Simulation summary

(0001)-oriented wurtzite-type AlN between Ru(0001) electrodes at zero bias, 8 cation planes thick, hcp Ru strained to fit the film, abrupt single-domain model, with 2/3 N added for each outermost cation at its top interface, polarized toward the top interface
functional: r2SCAN+rVV10
remark: not checked against measurements
bulk-normalized out-of-plane polarization at the film's midplane: 100 %

Ni-doped Σ3 (112)[1-10] symmetric tilt grain boundary of fcc Al, interstitial, 2.56 solute atoms/nm²
functional: PBEsol + Landauer transport
remark: the same calculation in r2SCAN missed its lab check on pure metals' clean boundaries; the solute changed the boundary's structure; may not be converged
excess specific resistance relative to the clean boundary: 0.127 fΩ m²
specific resistance (resistance × area): 0.423 fΩ m²
mean electron reflectance: 38.7 %
area-normalised Landauer conductance, G/A: 0.9159 ×10¹⁵ S/m²

P21/c ZrO₂, in-plane lattice fixed to the polar phase's (011) plane at -2% biaxial strain, most stable orientation of this phase
functional: HSE06 on r2SCAN+rVV10 geometries
remark: not checked against measurements
highest occupied energy level vs. that of the ferroelectric Pca2_1 film, aligned on the anions: -0.12 eV
CBO with respect to the polar Pca21 film, aligned at the anions: -0.19 eV

non-crystalline In-Ga oxide of metal composition In:Ga = 2:1, In atom (bonded to 7 O; 3.62 Å from the defect) at interstitial H (charge -1; as H on metal; nearest metals In at 2.0 Å, In at 2.0 Å, Ga at 3.0 Å, Ga at 3.2 Å and In at 3.5 Å)
functional: LAK on r2SCAN geometries
remark: such values missed their lab check, which had only other elements; a learned potential made the glass; usually not the lowest form at this charge; includes a lasting rearrangement of the glass
¹¹⁵In C_Q: 109 MHz

gaseous TiH, name: titanium monohydride
functional: binary-encounter-Bethe (BEB) theory on G0W0 levels//ωB97X-D3(BJ)
remark: not checked against measurements
maximum of the total ionization cross section σ_ion(E) for electron collisions: 6.07 Å²
energy of the electron-impact ionisation cross-section maximum: 56 eV

CO₂/RuAl(100) (Al termination, CO precoverage 11.2 nm⁻²), slab cell with a surface area of 1.07 nm²
functional: optB88-vdW//rev-vdW-DF2
remark: the same calculation in rev-vdW-DF2 missed its lab check on clean surfaces; an adsorbed state may be short-lived
E_ads (negative if bound): -0.18 eV

the aqueous conversion of [Hf(H3SiO4)2(OH)4]²⁻ (octahedral, singlet, ligand bound by 2 O, protonated at O ×6) to [Hf(H2SiO4)(H3SiO4)(OH)3]²⁻ (octahedral, singlet, ligand bound by 3 O, protonated at O ×5), balanced by liquid water; ligand, in any protonation state: silicate
functional: ωB97M-V/SMD//B3LYP-D4 with no outer waters
remark: not checked against measurements
change in standard Gibbs free energy at 25 °C: 16.4 kJ/mol

OH-terminated anatase TiO₂(001) (4.7 terminal OH nm⁻²), S atom (in CH3O3S; bonded to 3 O and C) of the adsorbed product of the step OH* + MeSO3H → O3SMe* + H2O, areal coverage of 0.78 per square nanometer
functional: r2SCAN+rVV10
remark: the real surface's full reconstruction is left out; the product may have lower forms
distance from S to its nearest bonded O neighbour: 1.42 angstrom
longest S–O bond: 1.50 angstrom
bond distance R(S–C): 1.76 angstrom
height h above the top non-H atom of the adsorbate-free slab: 1.2 angstrom

Mg_4/GaAs(110) (clean surface), most stable configuration found, no reaction with the surface
functional: r2SCAN+rVV10
remark: this method missed its lab check; may include a change of the surface itself; a larger cell may hold a lower, longer shape; the flat form isn't level
E_detach (one atom to an isolated adatom): -0.12 eV

amorphous In-Ga-Zn-O (In:Ga:Zn = 3:2:1), In atom (bonded to 6 O; 2.60 Å from the defect) at interstitial H (charge -1; as a hydroxyl; nearest metals Ga at 2.6 Å, Ga at 2.6 Å, In at 2.6 Å, Ga at 2.6 Å and In at 2.7 Å)
functional: r²SCAN
remark: not checked against measurements; a learned potential made the glass; it may ionize in a larger cell; metals trap two of the electrons, and in HSE06 such forms are almost never as stable as charge +1; without the cell's charged background, about 0.2 eV higher per unit of positive charge; with the core hole its sign may differ
initial-state In 1s core-level binding energy shift relative to the In average in the defect-free film: -0.09 eV
initial-state In 1s core-level binding energy shift relative to the same atom in the defect-free structure: 0.09 eV

fourth transition state in the aqueous oxidation of the Si-P bond of SiH2(OH)-PH2 (a cluster model of phosphorus-doped silicon) by H2SO5, 3 further explicit waters, etchant at 1 mol/L, its parts already together, multistep oxidation; at this point: Si-P breaks
functional: B3LYP-D4/C-PCM
silicon–phosphorus separation along the bond to the leaving group: 2.851 angstrom
abs(ν_imag): 46 cm-1

beta-gallium(III) oxide, Li–Li complex (Li_{Ga}–Liᵢ), charge 0, spin 1/2, on the Ga site with 4 O at a mean 1.84 Å, about C1 symmetry, nucleus: Ga with 4 O at 1.82 to 1.86 Å, 3.31 Å from the atom with the most spin
functional: r2SCAN on HSE06 geometries
remark: a lower, rearranged state exists
nuclear quadrupole coupling constant (NQCC) of gallium-69: 16.0 MHz
site spin magnetisation (Voronoi-cell integration): -0.002 electrons

copper (Cu) [Fm-3m, no. 225], (111) cleavage through a layer of substitutional Bi on Cu sites, Bi areal density 18.09 nm⁻², i.e. 1 per 2D primitive cell, uncharged cell, interlayer spacing 2.06 Å at the cut
functional: r²SCAN
remark: not checked against measurements; the guests by themselves already part the crystal
relaxed cleavage energy (sum over both faces): 0.953 J/m^2

CoSi [P213], interstitial S, under 1 bar each of H2S and H2, if no compound forms
functional: r²SCAN
remark: not checked against measurements; the small cell strains the interstitial, raising its energy
log₁₀ ceq (dissolved S atoms per host atom, T = 100 °C): -100.4
log₁₀ ceq (dissolved S atoms per host atom, T = 400 °C): -56.9
log₁₀ ceq (dissolved S atoms per host atom, T = 800 °C): -36.5

4H-silicon carbide, Be–Mg complex (BeSi–MgSi), at two h-type Si lattice sites, spin moment 1 μB in the -1 charge state and 0 μB in the -2 charge state, the -2 state being metastable rather than the lowest-energy form
functional: DD-r2SCAN
remark: the spin is unsure
mass-weighted displacement ΔQ between charge states -1 and -2: 0.80 amu^½ Å
ΔR_max between charge states -1 and -2: 0.08 angstrom

platinum dialuminide (PtAl₂) [Fm-3m, no. 225], sulfur trapped by the aluminum vacancy
functional: r²SCAN
remark: not checked against measurements; the lowest interstitial has a host atom off its site, which may take a high barrier to reach; in the undisturbed crystal it would dissolve less, bind to vacancies much more strongly and perhaps move faster
log₁₀(N_vac/N_host) for a trapped S fraction of 0.5 at T = 100 °C: -9.1
log₁₀(N_vac/N_host) for a trapped S fraction of 0.5 at T = 400 °C: -4.9
log₁₀(N_vac/N_host) for a trapped S fraction of 0.5 at T = 800 °C: -2.9

ordered Mg₀.₂₅Zn₀.₇₅Se [P-43m, no. 215], Fe replacing Zn (FeZn), atomically ordered alloy
functional: DD-RSH-CAM
dNN(Fe–Se) at q = +1: 2.44 angstrom
off-center distance of the Fe dopant, charge state +1: 0.00 angstrom
dNN(Fe–Se) at q = 0: 2.52 angstrom
off-center distance of the Fe dopant, charge state 0: 0.00 angstrom

Rh [Fm-3m], Ti-C pair (Ti on Rh's site and interstitial C), 108-site supercell, 4.27 Å apart, sharing 1 host neighbour, C beside 6 Rh
functional: r²SCAN
remark: not checked against measurements
binding energy of the complex (positive if association is favoured): 0.055 eV

CH3 adsorbed on Mo(110) precovered with 8.0 O per nm², 1.12 nm² cell
functional: RPBE//rev-vdW-DF2
remark: the same calculation in rev-vdW-DF2 missed its lab check on clean surfaces
E_ads (negative if bound): -1.58 eV
weakening of adsorption relative to the clean surface (positive if weaker): 0.46 eV

otherwise passivated Si(001)-(2×1):Cl surface, reaction I* + H* → HI(g) (recombinative desorption) at the two atoms of one dimer (Si-I and Si-H), A_cell = 2.36 nm²
functional: transition-state theory on r2SCAN+rVV10
remark: this method missed its lab check on barriers; the products lie above the transition state; the saddle may be that of another motion
log₁₀(k/s⁻¹) for barrier crossing at 400 °C: -4.4
log₁₀(k/s⁻¹) for barrier crossing at 600 °C: -0.2
log₁₀(k/s⁻¹) for barrier crossing at 800 °C: 2.5
log₁₀(k/s⁻¹) for barrier crossing at 1000 °C: 4.3

the aqueous cleavage of the In-O bond of In(OH)2(H2O)-OSi(OH)3 (a cluster model of a silicate of In) by H3PO4, 3 further explicit waters, etchant at 1 mol/L, a path on which the metal first binds the new group
functional: ωB97M-V/C-PCM//B3LYP-D4
remark: this method missed its lab check; the change with temperature is unreliable; the metal has fewer neighbors than in many solids, so may react far more easily than its film; the metal may hold too few waters; ωB97M-V's barriers on metals are below measured ones; forms with a further bridge, which can be much lower, were left out
log10(k_Eyring/s⁻¹) per bond at 80 °C with 1 mol/L etchant: 7.6
log10(k_Eyring/s⁻¹) per bond at 160 °C with 1 mol/L etchant: 8.7

the gas-phase ligand exchange SiCl(CH2CH3)2(CH3) + Zn(C2H5)2 → SiCl(CH2CH3)3 + Zn(C2H5)(CH3)
functional: transition-state theory with Eckart tunneling on ωB97M-V//ωB97X-D3(BJ)
remark: not checked against measurements; a lower saddle may exist
base-10 logarithm of the high-pressure-limit probability of reaction per collision at 100 °C: -32.5
base-10 logarithm of the high-pressure-limit probability of reaction per collision at 200 °C: -27.3
base-10 logarithm of the high-pressure-limit probability of reaction per collision at 300 °C: -23.9
base-10 logarithm of the high-pressure-limit probability of reaction per collision at 400 °C: -21.5

MgZnSe2 [P-4m2], interstitial B, an ordered alloy
functional: DD-RSH-CAM
dNN(B–Se) at q = +3: 2.10 angstrom
dNN(B–Zn) at q = +1: 1.96 angstrom
dNN(B–Se) at q = 0: 1.87 angstrom
dNN(B–Se) at q = -1: 1.95 angstrom

amorphous In-Ga-Zn-O (In:Ga:Zn = 5:1:6), Zn atom (bonded to 4 O; 3.59 Å from the defect) at an O vacancy with one H 3.7 Å away (charge -1; as H on metal; the missing O was bonded to 2 In and 2 Zn; the metals nearest to the vacant site are Zn at 1.8 Å, In at 2.0 Å, Zn at 2.3 Å, In at 2.7 Å and In at 3.4 Å)
functional: LAK on r2SCAN geometries
remark: such values missed their lab check; a learned potential made the glass; it may ionize in a larger cell; metals trap two of the electrons, and in HSE06 such forms are almost never as stable as charge +1
⁶⁷Zn quadrupole coupling constant (C_Q): -12.1 MHz

Al(CH3)3 adsorbed on Al-terminated Al3Ta(110) precovered with 3.6 N(CH3)2 per nm², 1.4 nm² cell
functional: r2SCAN+rVV10//rev-vdW-DF2
remark: the same calculation in rev-vdW-DF2 missed its lab check on clean surfaces; it may split as it lands; an adsorbed state may be short-lived; it binds differently on the clean surface
weakening of adsorption relative to the clean surface (positive if weaker): 0.82 eV

non-crystalline Ga-Zn oxide of metal composition Ga:Zn = 5:1, Ga atom (neighbours O at 1.78, 1.79 and 1.83 Å; H at 1.70 Å; nearest metal Ga at 2.90 Å; 1.7 Å from the defect) at an O vacancy holding one H (charge +1; as H on metal; the missing O was bonded to 2 Ga and 1 Zn; nearest metals Ga at 2.0 Å, Ga at 2.0 Å, Zn at 2.6 Å, Ga at 3.1 Å and Ga at 3.3 Å)
functional: HSE06 on r2SCAN geometries
remark: such values missed their lab check; a learned potential made the glass
⁷¹Ga quadrupolar coupling constant C_Q: 24.8 MHz
EFG asymmetry parameter η: 0.20

Ge(110), with one F on each top Ge atom, etch step (*Ge)GeF3 + H(g) → *Ge• + GeHF3(g) (H• breaking the last Ge-Ge back bond; once the site has reacted with 2 F2), 1.36 nm² cell
functional: r2SCAN+rVV10
remark: this method missed its lab check on barriers; a barrierless path may exist; semilocal DFT tends to lower or remove radicals' barriers
activation energy Ea, referenced to the adsorbed state: 0.41 eV
TS energy relative to separated reactants: 0.36 eV

splitting of surface-bound HI into hydrogen and iodine adatoms on the (111) face of iridium already carrying 7.8 CO per square nanometer, slab cell with a surface area of 1.03 nm²
functional: r2SCAN+rVV10//rev-vdW-DF2
remark: the same calculation in rev-vdW-DF2 missed its lab check on clean surfaces' barriers; the layer rearranges into a higher form than its reference, and a lower one may exist; any barrier to entering the layer is left out; the saddle is mainly another motion than the bond's breaking
transition-state energy referenced to the vapour-phase reactant: -0.47 eV

titanium trialuminide (TiAl₃) [I4/mmm, no. 139], phosphorus trapped by the titanium vacancy
functional: r2SCAN+rVV10 on rescaled r2SCAN geometries
remark: not checked against measurements
log₁₀(N_vac/N_host) for a trapped P fraction of 0.5 at T = 100 °C: -32.2
log₁₀(N_vac/N_host) for a trapped P fraction of 0.5 at T = 400 °C: -18.5
log₁₀(N_vac/N_host) for a trapped P fraction of 0.5 at T = 800 °C: -12.1

otherwise H-terminated Si₀.₇₅Ge₀.₂₅(001)-(2×1), band of the Si-Si stretch of SiH3 bonded to Si (mixed with the motion of the slab's own bonds; 2 modes per cell) at the reacting site after the step Si2H6(g) → SiH3* + SiH3* (at the two atoms of one dimer (bare Si and bare Si)), 2.4 nm² per periodic cell
functional: GGA-PBEsol
remark: the product may have lower forms
ω_harm (intensity-weighted mean): 451 cm-1

amorphous InGa₃Zn₂O₈ with an amorphous Al₂O₃ overlayer, O atom (bonded to 1 Al at 1.77 Å, 1 Ga at 1.88 Å and 1 Zn at 1.99 Å; bonded to the added Al; 1.5 Å into the amorphous InGa3Zn2O8 from the interface) at Al on Ga's site (charge 0; 2.1 Å into the amorphous InGa3Zn2O8 from the interface) in a stack
functional: PBEsol ΔSCF on HSE06 geometries
remark: atoms' shifts narrowly missed their lab check; one small model of the interface
O 1s XPS peak shift toward higher binding energy from the average position inside the amorphous InGa₃Zn₂O₈ before the defect is introduced: -0.33 eV
oxygen 1s chemical shift excluding final-state screening, referred to the average photoemission line inside the amorphous InGa₃Zn₂O₈ film without the defect: -0.76 eV
final-state term in ΔEB(O 1s), taking the interior mean of the defect-free amorphous InGa₃Zn₂O₈ as zero: 0.43 eV

Zr(NMe2)4 adsorbed on a free monolayer of h-BN, associative (non-dissociative) adsorption at 0.74 nm⁻²
functional: r2SCAN+rVV10
E_def,surf: 0.01 eV
adsorbate preparation energy: 0.20 eV
interaction energy of adsorbate and substrate frozen in their adsorbed geometries: -0.89 eV
nonlocal dispersion contribution to the adsorption energy: -0.61 eV